Simulation summary

At the r2SCAN level, the (01-15) Li2AuSc2O4Cl surface [R-3m, #166] (remark: perhaps lowered by a distortion) shows an E_surf of 0.64 J m-2. According to r2SCAN+rVV10, potassium nitrate [R-3c, #167] has a magnetization M of 0.00 μB/atom. At the r2SCAN level, α-LiSiON shows a computed energy band gap of 6.16 eV. At the r2SCAN level, the (21-34) alumina surface [R-3, #148] shows an E_surf of 1.66 J m-2. As measured, Al2O3 (phase not stated) has a mean surface energy of 0.905 J/m² (polycrystal).